Q: What does GGA-PBEsol give for SnC(10-10) surface [P6_3mc] (hydrogen-terminated film, 6.2 Å thick)?
A: The IP is 4.6 eV.

Task: estimate the PBEsol+D3(BJ) result for a sheet of InSbSeTe2 [R3m] (1 layer) (remark: doubtful).
Answer: IP 4.7 eV

Task: estimate the GGA-PBEsol result for wurtzite CdSe(10-10) surface (7.5 Å slab).
Answer: IP 5.7 eV
Measurements on CdSe (P63mc) find an ionisation energy of 6.65 eV.

Q: What does HSE06 give for a 2D form of WMoTe3S (remark: doubtful)?
A: The IP is 5.0 eV.